First-principles data

tetragonal Hf₂FeIr (P4/mmm, #123) was studied in DFT (r2SCAN), where its net moment equals 0.24 μB/atom.
cubic LiAc₂MnO₆ (Fm3̄m, #225) was studied in r²SCAN+U, where its volume equals 11.9 Å³/atom.